First-principles data

DFT-r2SCAN predicts that a (100)-oriented surface of monoclinic Cr3Rh7 (space group C2/m) has a surface energy of 2.4 J/m².
DFT-r2SCAN gives a (10-12)-oriented surface of hexagonal Ti3PtC2 (space group P63/mmc) a surface energy of 2.2 J/m².
DFT-r2SCAN gives a (213)-oriented surface of tetragonal BeCdGe2Sb4 (space group I-4) (remark: may be polar) a surface energy of 0.6 J/m².
r²SCAN+rVV10 gives a (001)-oriented surface of monoclinic RbAlP (space group C2/m) a surface energy of 0.3 J/m².
DFT-r2SCAN predicts that a (221)-oriented surface of orthorhombic Y3VO6 (space group Cmc21) has a surface energy of 1.1 J/m².
DFT-r2SCAN gives a (103)-oriented surface of tetragonal La3BiO2 (space group I4/mmm) a surface energy of 0.7 J/m².
r²SCAN+rVV10 gives a (301)-oriented surface of cubic K3AsSe3 (space group P213) (remark: perhaps lowered by a distortion) a surface energy of 0.4 J/m².
DFT-r2SCAN gives the (110) surface of Ga2SiS (space group I-42d) a surface energy of 0.8 J/m².
r²SCAN+rVV10 gives the (010) surface of LiTlCdSe3 (space group Cm) a surface energy of 0.5 J/m².
r²SCAN+rVV10 gives a (11-20)-oriented surface of trigonal MgZn7O8 (space group P3m1) a surface energy of 1.4 J/m².
DFT-r2SCAN predicts that the (131) surface of Mg6SeS5 (space group C2/m) has a surface energy of 0.5 J/m².
DFT-r2SCAN predicts that the (411) surface of V8Ni (space group I4/mmm) (no spin) has a surface energy of 2.9 J/m².
r²SCAN+U predicts that the (1-12) surface of LaBi3Ni4O12 (space group P1) has a surface energy of 1.0 J/m².
DFT-r2SCAN gives the (023) surface of Ta4CoC2 (space group Cmcm) (no spin) a surface energy of 2.8 J/m².
r²SCAN+rVV10 gives a (120)-oriented surface of orthorhombic Tl2Ag2GeTe4 (space group Fmm2) a surface energy of 0.4 J/m².
DFT-r2SCAN predicts that a (100)-oriented surface of tetragonal MgHg2CdTe4 (space group I-4) has a surface energy of 0.4 J/m².